CH3C(O)2CHC(CH)O(ads) on Mo(110) was studied in r2SCAN+rVV10//rev-vdW-DF2 (remark: the same calculation in rev-vdW-DF2 missed its lab check), where its E_form (ref. CH4(g), H2O(g), H2(g)) equals 2.81 eV. Ti3P-type Ta3Si was studied in rev-vdW-DF2, where its heat of formation at 298 K from harmonic phonons equals -0.412 eV/atom. CH3OH on Al/Ni-terminated NiAl(110) was studied in detailed balance with unit sticking on rev-vdW-DF2 (remark: this method missed its lab check on binding energies), where its lg(k_des/s⁻¹) at T = 200 °C equals 8.9, its lg(k_des/s⁻¹) at T = 300 °C equals 10.0 and its lg(k_des/s⁻¹) at T = 400 °C equals 10.8. An O atom (neighbours Zn at 1.91 Å (which has 4 O), Zn at 1.99 Å (5 O), In at 2.13 Å (5 O), Zn at 2.35 Å (5 O)) in amorphous multicomponent oxide with In, Ga and Zn cations in a mole ratio of 5:1:3 (pristine, quenched model 2) was studied in r2SCAN ΔSCF (remark: not checked against measurements; a learned potential made the glass), where its O 1s BE shift vs. mean O BE of the defect-free film equals -0.20 eV. Within r2SCAN-D4//ωB97X-D3(BJ), the gas-phase dissociation TaCl5(SMe2) → TaCl4(SMe2) + Cl (remark: not checked against measurements) is found to have a BDE(0 K) of 3.77 eV. Within transition-state theory on r2SCAN+rVV10, bis(cyclopentadienyl)dihydridomolybdenum adsorbed on a full inhibitor layer of (dimethylamino)trimethylsilane (bound by SiMe3(NMe2) → SiC5H14N* + ½ H2; 2.0 per nm²), less one molecule per cell, on clean tungsten (110) surface (surface cell area 1.48 nm²) (remark: not checked against measurements; with estimated vibrations) is found to have an Arrhenius activation energy for molecular desorption (250 °C) of 4.59 eV, a log10 of the attempt frequency for molecular desorption in s⁻¹ at 250 °C of 17.9, a log10(k_des/s⁻¹) for molecular desorption at 150 °C of -36.7, a log10(k_des/s⁻¹) for molecular desorption at 250 °C of -26.3 and a log10(k_des/s⁻¹) for molecular desorption at 350 °C of -19.2. gaseous RhO3 (name: rhodium trioxide) was studied in ωB97M-V//ωB97X-D3(BJ) (remark: spin-contaminated), where its negative-ion energy change on relaxing from the neutral's geometry equals -0.11 eV. Within ωB97M-V/C-PCM//B3LYP-D4, aqueous-phase scission of the silicon–nitrogen bond in Si(CH3)(OH)2-NHSiH3 (a molecular model for SiCN) by H3PO4 (3 additional explicit H₂O, etchant at 1 mol L⁻¹, associative reaction path) (remark: this method missed its lab check; the change with temperature is unreliable; ωB97M-V's Si-N barriers are far below those from measured etch rates) is found to have a log10(k_Eyring/s⁻¹) per bond at 80 °C with 1 mol/L etchant of 4.8 and a log10(k_Eyring/s⁻¹) per bond at 160 °C with 1 mol/L etchant of 4.2.